First-principles data

Q: What does PBEsol with the coupling to phonons give for BaPtCdIn2 in I4mm?
A: The linear specific heat coefficient is 13.09 mJ/(mol K²).

Task: estimate the r2SCAN, harmonic result for NiPtInSb in P3m1.
Answer: r2SCAN frequency of the lowest optical mode at Γ (negative values denote imaginary frequencies) 116 cm-1, frequency of the top phonon branch at Γ at the r2SCAN level, ignoring LO-TO splitting 233 cm-1, r2SCAN minimum phonon frequency ω_min over cell-doubling modes (< 0 if imaginary) 54 cm-1, most negative vibrational frequency with the r2SCAN meta-GGA (0 if all frequencies are real) 0 cm-1, max. phonon freq. (r2SCAN) 238 cm-1 and r²SCAN mean phonon frequency 133 cm-1

Task: estimate the r2SCAN meta-GGA result for Cs2ZrSeCl4 in Cmcm.
Answer: total magnetic moment per atom 0.0 Bohr magnetons per atom

Q: What does DFT (PBEsol) give for KYNi3As3O in P4/nmm?
A: The mass density is 5.81 g/cc and the DOS at the Fermi level is 0.51 per eV per atom.

Task: estimate the r2SCAN meta-GGA result for GdNiB4 in Cmmm.
Answer: bulk elastic modulus 194 GPa

Task: estimate the HSE06, on the structure from r2SCAN, of the electrons alone, at long wavelengths result for AsPO4 in Cc.
Answer: n (HSE06) 1.766 and optical birefringence from the HSE06 hybrid functional 0.195

Q: What does Boltzmann equation in r2SCAN give for Be2HfF8 in I-4 (temperature: 300)?
A: The Tr(κL)/3 (r2SCAN, T = 300 K) is 7.7 W/(m K), the 300 K lattice thermal conductivity (LTC) in the lowest-κ direction from r2SCAN Boltzmann transport calculations is 6.58 W/(m K), the ratio of κL in the most conductive direction to that in the least conductive at 300 K (Boltzmann transport, r²SCAN) is 1.26, the mean relative spectral width of the phonon modes at 300 K from Boltzmann transport theory at the r²SCAN level is 1.8 % and the ratio of coherence conductivity κc to total lattice thermal conductivity κL at 300 K (BTE with the r2SCAN functional) is 4 %.

Task: estimate the HSE06 hybrid DFT result for KZn(BH4)Cl2 in P21/m.
Answer: computed minimum direct energy gap 6.54 eV

Task: estimate the r2SCAN meta-GGA result for KAlS2 in I-42d.
Answer: mass density 2.16 g/cc, energy relative to competing phases 54 meV/atom and cohesive energy per atom 4.06 eV per atom

Q: What does DFT (PBE) give for NaBiF4 in R-3m?
A: The static εr is 23.

Task: estimate the harmonic phonons (r2SCAN+U, with PBEsol+U's Born charges) result for Li10Ni2Mn3O15 in C2/m.
Answer: lowest ω_opt(Γ) (r2SCAN+U, < 0 if imaginary) 64 cm-1, max. phonon frequency at q = 0 (r2SCAN+U, without NAC) 722 cm-1, r2SCAN+U frequency of the lowest cell-doubling zone-boundary phonon (imaginary modes listed as negative) 31 cm-1, wavenumber of the largest imaginary mode at the r²SCAN+U level (written as negative, 0 if absent) 0 cm-1, maximum phonon frequency ω_max calculated with r²SCAN+U 730 cm-1 and centroid of the r2SCAN+U phonon DOS 422 cm-1

Task: estimate the r2SCAN meta-GGA result for ilmenite-type CuVO3 in R-3.
Answer: static εr 36